First-principles data

1. HfPo [Fm-3m]: PBEsol+SOC formation energy per atom 0.39 eV per atom
2. cubic Ag3 Cd1 In4 La4 Mg4 [P4̄3m]: r²SCAN+SOC formation energy per atom -0.42 eV per atom
3. monoclinic barium strontium lead telluride (Ba₂SrPbTe₄) [P2/m]: N12 formation energy per atom -1.27 eV per atom
4. Ga3AlAsBi3 [Pmm2]: WC (remark: doubtful: it includes the strain energy of another functional's geometry) formation energy per atom -0.03 eV per atom
5. cubic TiAl₇ intermetallic [Fm3̄m]: HSE formation energy per atom -0.14 eV per atom
6. SrAu2GeS2Se2 [P21212], P21212 order with 46% unlike pairs: WC (remark: doubtful: it includes the strain energy of another functional's geometry) formation energy per atom -0.60 eV per atom
7. orthorhombic Ag1 C1 N1 Te1 [Pnnm]: r²SCAN formation energy per atom 0.34 eV per atom
8. monoclinic C₆H₆ClN [P2₁/m]: PET-OMat-S+D3(BJ) (machine-learned potential) formation energy per atom -0.12 eV per atom
9. rhombohedral Pd₃InSnBi intermetallic [R3]: OFR2 (remark: doubtful: it includes the strain energy of another functional's geometry) formation energy per atom -0.30 eV per atom
10. orthorhombic PtNi₄Zn intermetallic [Cmmm], FM ordering: r²SCAN (remark: doubtful: it includes the strain energy of another functional's geometry) formation energy per atom -0.14 eV per atom
11. monoclinic Ge1 Pd1 S4 [P2/m]: HSE06+D3(BJ) (remark: doubtful: it includes the strain energy of another functional's geometry) formation energy per atom -0.37 eV per atom
12. hexagonal hafnium nitride (HfN) [P6₃/mmc], input structure in space group P63/mmc: r²SCAN formation energy per atom -1.86 eV per atom; vs experiment: HfN (B1, Fm-3m): formation enthalpy -88.2 kcal/mol (298 K)
13. BaHfS3 [R-3]: r²SCAN formation energy per atom -2.09 eV per atom
14. tetragonal TiAu₂In intermetallic [P4/mmm]: WC (remark: doubtful: it includes the strain energy of another functional's geometry) formation energy per atom -0.34 eV per atom
15. cubic niobium indium fluoride (NbInF₃) [Pm3̄m]: vdW-DF3-opt1 formation energy per atom -1.79 eV per atom
16. hexagonal C2 Ga1 O1 Ti4 [P6̄m2]: DFT-LDA (remark: doubtful: it includes the strain energy of another functional's geometry) formation energy per atom -1.44 eV per atom